Calculations on rhombohedral Ru$_4$Ge$_3$Si in R3, #146 with LAK (remark: doubtful: the gap is so narrow that the bands may be inverted) yield a hole effective mass (harmonic mean over directions) of 1.320 mₑ.
With r2SCAN, we obtain for tetragonal WTeMo$_2$O$_{12}$ in P4, #75 (remark: doubtful) a hole effective mass (harmonic mean over directions) of 1.841 mₑ.
Calculations on monoclinic SnGe$_3$SSe$_3$ in Pm, #6 (+1.5% uniaxial strain parallel to [001]) with rev-vdW-DF2 yield a hole effective mass (harmonic mean over directions) of 0.292 mₑ, a ΔE vs. the undeformed cell of 0.787 meV/atom and a uniaxial tensile stress (negative in compression) of 0.718 GPa.
Calculations on a sheet of InGaS$_2$ (-0.5% in-plane biaxial strain) with RPBE (remark: doubtful) yield a hole effective mass (harmonic mean over directions) of 3.073 mₑ.
With PBE+D3, we obtain for monoclinic Li$_2$N$_2$S$_3$O$_3$ in C2, #5 (-1% uniaxial strain parallel to [100]) (remark: doubtful: the gap is so narrow that the bands may be inverted) a hole effective mass (harmonic mean over directions) of 1.765 mₑ.
Calculations on hexagonal Al$_5$C$_3$N in P6$_3$/mmc, #194 (+1% uniaxial strain parallel to [0001]) with PBEsol yield a hole effective mass (harmonic mean over directions) of 0.694 mₑ, a ΔE vs. the undeformed cell of 1.003 meV/atom and a uniaxial tensile stress (negative in compression) of 2.926 GPa.
Calculations on orthorhombic GaAlPAs in Pmm2, #25 (-0.8% uniaxial strain parallel to [010]) with PBEsol yield a hole effective mass (harmonic mean over directions) of 0.216 mₑ, a ΔE vs. the undeformed cell of 0.546 meV/atom and a uniaxial tensile stress (negative in compression) of -0.976 GPa.
Calculations on rhombohedral Cu$_3$TeS$_3$Cl in R3m, #160 with WC yield a hole effective mass (harmonic mean over directions) of 0.831 mₑ.
Calculations on orthorhombic GaAlP$_2$ in Pmc2$_1$, #26 (+1.2% uniaxial strain parallel to [001]) with PBEsol yield a hole effective mass (harmonic mean over directions) of 0.334 mₑ, a ΔE vs. the undeformed cell of 1.480 meV/atom and a uniaxial tensile stress (negative in compression) of 1.944 GPa.
With PBE, we obtain for orthorhombic SrTiO$_3$ (strontium titanium trioxide) in Amm2, #38 (remark: doubtful) a hole effective mass (harmonic mean over directions) of 1.205 mₑ.
With vdW-DF, we obtain for In2AlPAs2 in Cm (-0.8% uniaxial strain along [010]) a hole effective mass (harmonic mean over directions) of 0.168 mₑ.
With LDA, we obtain for trigonal GaAlN$_2$ in P3m1, #156 a hole effective mass (harmonic mean over directions) of 0.684 mₑ.
With PBE, we obtain for rhombohedral InGa$_2$AlO$_6$ in R3, #146 (+0.5% (0001) biaxial strain) (remark: doubtful) a hole effective mass (harmonic mean over directions) of 1.758 mₑ.
Calculations on a sheet of PbSeO$_3$ (lead(II) selenite) (-1.5% in-plane biaxial strain) with PBE yield a hole effective mass (harmonic mean over directions) of 2.354 mₑ.
With PBE, we obtain for hexagonal boron nitride (uniaxial strain ∥ [11$\bar{2}$0]: -3%, transverse dimensions constant) (remark: doubtful) a hole effective mass (harmonic mean over directions) of 0.945 mₑ.
With PBEsol, we obtain for orthorhombic Sc$_2$In$_3$Al$_3$N$_8$ in Cmm2, #35 a hole effective mass (harmonic mean over directions) of 0.779 mₑ.